{"compound": "Zr3PtNi2Zn3", "space_group": "P31m, No. 157", "system": "neutral Zn-on-Zr antisite defect, 27-atom supercell", "method": "SOGGA", "density of states within about 0.4 eV of the Fermi energy [states/eV per atom]": 0.691}
{"compound": "TaMoN", "space_group": "P4/nmm, No. 129", "method": "LAK", "density of states within about 0.4 eV of the Fermi energy [states/eV per atom]": 0.222}